Simulation summary

A Ga atom (neighbours O at 1.82, 1.85, 1.86 and 1.86 Å; nearest metal Ga at 2.94 Å; 3.04 Å from the defect) at interstitial H (charge +1; as a hydroxyl; nearest metals Zn at 2.4 Å, Zn at 2.5 Å, Ga at 2.6 Å, Zn at 2.7 Å and Ga at 3.0 Å) in amorphous gallium-zinc oxide (2:1 Ga:Zn) was studied in HSE06 ΔSCF on r²SCAN geometries (remark: not checked against measurements; a learned potential made the glass; includes a lasting rearrangement of the glass; without the cell's charged background, about 0.2 eV higher per unit of positive charge), where its Ga 2p core-level binding energy shift relative to the Ga average in the defect-free film equals -0.24 eV.
A Ga atom (bonded to 2 N at 1.95 to 1.98 Å and 1 Si at 2.44 Å; 2.3 Å from the defect's centre; 0.3 Å into the GaN from the interface at the Ga face (0001) of GaN) at an N vacancy (charge +1; 1.3 Å into the GaN from the interface at the Ga face (0001) of GaN) in a stack of SiO$_{2}$ on polar GaN surfaces was studied in r²SCAN ΔSCF on HSE06 geometries (remark: atoms' shifts narrowly missed their lab check; one small model of the interface; atoms move off their sites), where its Ga 2p binding energy shift with respect to the same atom without the defect equals 0.96 eV.
Within HSE06 ΔSCF on r²SCAN geometries, a Ga atom (neighbours O at 1.86, 1.87 and 1.90 Å; H at 1.57 Å; nearest metal Zn at 2.99 Å; 1.57 Å from the defect) at an O vacancy holding two H (charge +2; as one H on metal and a hydroxyl; the missing O was bonded to 2 Ga and 1 Zn; nearest metals Ga at 1.6 Å, Zn at 2.7 Å, Ga at 2.8 Å, Ga at 2.8 Å and Ga at 3.1 Å) in amorphous In-Ga-Zn oxide (In:Ga:Zn = 1:2:1) (remark: not checked against measurements; a learned potential made the glass; without the cell's charged background, about 0.2 eV higher per unit of positive charge) is found to have a Ga 2p core-level binding energy shift relative to the Ga average in the defect-free film of 0.16 eV.